{"formula": "bare Ni(111)", "case": "ordered monolayer of the phosphonic acid C12H24F3O3P (R-PO(OH)2 → RPO3H* + ½ H2, R = 12,12,12-trifluorododecyl), 4.81 molecules per nm², 1 per cell", "xc": "BEEF-vdW on rev-vdW-DF2 geometries", "remark": "this kind of calculation missed its lab check; such changes were mostly too negative", "ΔΦ [eV]": 0.90}